formula & case & functional & HOMO energy [eV] & ε_LUMO (orbital may be diffuse) [eV] & ΔE_solv (continuum model) [kJ mol⁻¹] & dipole moment relative to the centre of mass [D] \\
\hline
aqueous [CrO3(OH)]⁻ ion & tetrahedral, spin multiplicity 1 & ωB97M-V/SMD//B3LYP-D4 with no outer waters & -10.378 & -0.309 & -266.2 & 3.33 \\
[Sn(C2H8NO)(OH)(H2O)3]²⁺ in aqueous solution & roughly square pyramidal, singlet, ligand bound by 1 alcohol OH, protonated at amine N and coordinated alcohol O; ligand, in any protonation state: ethanolamine & ωB97M-V/SMD//B3LYP-D4 with no outer waters & -9.728 & 0.581 & -808.3 & 7.15 \\